First-principles data

| Compound | System | Method | Remark | Energy of the heaped or upright form less the flat-lying form [eV] |
|---|---|---|---|---|
| 4-atom Ir cluster on TiN(111) terminated by a complete NH layer at the positions of the next N layer | unreacted adsorbed state | RPBE | the same calculation in r2SCAN+rVV10 missed its lab check; a lower flat form between the capping groups may have been missed; rests on an intact structure that is metastable against reacting with the surface; an idealized termination | -0.49 |